DFT results

When Mn₃AlC [Pm3̄m] (uniaxial [110] strain of -1.6%) is calculated with revPBE, the magnetic moment per atom is 0.78 Bohr magnetons per atom. Experimentally, unstrained Mn3AlC (Pm-3m) has a saturation moment per atom of 0.756 μB. When MnFe₂Pd₄Pt₅ [Pmm2] is calculated with WC, the magnetic moment per atom is 1.08 Bohr magnetons per atom. We ran PBE+U on Ca₄Ni₆MoO₁₆ [Fmm2] and found that its magnetic moment per atom is 0.00 Bohr magnetons per atom. When CrPbO₄ [Cmmm] (+1% (001) biaxial strain, out-of-plane dimension fixed) is calculated with PBEsol, the magnetic moment per atom is 0.33 Bohr magnetons per atom. We ran PBEsol on copper cobalt tin selenide (Cu₂CoSnSe₄) [C2] (+1% isotropic strain within the (001) plane) and found that its magnetic moment per atom is 0.00 Bohr magnetons per atom. We ran PBE on Co₂OTe [P2₁/m] and found that its magnetic moment per atom is 0.00 Bohr magnetons per atom. We ran PBE+U on LaFeGa2O6 [I-42m] and found that its magnetic moment per atom is 0.50 Bohr magnetons per atom. We ran revTPSS on spinel manganese(IV) oxide (remark: not the ground state) and found that its magnetic moment per atom is 1.00 Bohr magnetons per atom. When TaCo₂ [I4/mmm] (external pressure of 9 GPa) is calculated with PBEsol, the magnetic moment per atom is 0.48 Bohr magnetons per atom. When B2 CoFe [Pm-3m] is calculated with PBE, the magnetic moment per atom is 2.22 Bohr magnetons per atom. When CoFe (Pm-3m) is measured, the saturation moment per atom is 2.5 μB (0 K). When sodium cobalt oxide (NaCoO₂) [Pmmn] is calculated with SCAN, the magnetic moment per atom is 0.50 Bohr magnetons per atom. When MnSnTa₂O₈ [C2/m] (+0.8% isotropic strain within the (100) plane) is calculated with PBE, the magnetic moment per atom is 0.42 Bohr magnetons per atom. We ran WC on W₂RuFe₃ [Ama2] (+1% isotropic strain within the (010) plane) (remark: doubtful) and found that its magnetic moment per atom is 0.33 Bohr magnetons per atom. When CaFe₂S₄ [I4₁/amd] is calculated with HSEsol, the magnetic moment per atom is 0.00 Bohr magnetons per atom. We ran r²SCAN on RbFe2Bi2 [I4/mmm] (spins ferromagnetic) and found that its magnetic moment per atom is 1.03 Bohr magnetons per atom. We ran r²SCAN on Sr2FeBiO6 [Fm-3m] (remark: not the ground state) and found that its magnetic moment per atom is 0.31 Bohr magnetons per atom.